Calculated properties

Bi2Sb2S3 (R-3m, #166); r2SCAN+rVV10; rigidity modulus: 20 GPa; Young's modulus: 51 GPa
lithium iron arsenate (Pc, #7); r2SCAN+U; rigidity modulus: 19 GPa; Young's modulus: 50 GPa
Cr3CaRb3CsBr6Cl6 (R-3, #148); r2SCAN+rVV10; rigidity modulus: 17 GPa; Young's modulus: 44 GPa
MnVO4 (Imma); r2SCAN+U; rigidity modulus: 72 GPa; Young's modulus: 182 GPa
Sc4Ge4NO2F27 (P1, #1); r2SCAN+rVV10; rigidity modulus: 28 GPa; Young's modulus: 72 GPa
CoB (I41/amd); r²SCAN; rigidity modulus: 162 GPa; Young's modulus: 414 GPa
Be2Mg2ON2 (R-3m, #166); r2SCAN+rVV10; rigidity modulus: 167 GPa; Young's modulus: 388 GPa
Cr3Si4O12 (P1); r2SCAN+U+rVV10; rigidity modulus: 28 GPa; Young's modulus: 73 GPa
CrO5P (P4/n, #85); r2SCAN+U; rigidity modulus: 34 GPa; Young's modulus: 80 GPa
NbCa3O6 (P21, #4); r²SCAN; rigidity modulus: 50 GPa; Young's modulus: 130 GPa
GaAsSe (Pnma, #62); r²SCAN; rigidity modulus: 22 GPa; Young's modulus: 52 GPa
Cu3Ge2Os2O12 (Pn-3, #201); r2SCAN+U; rigidity modulus: 122 GPa; Young's modulus: 314 GPa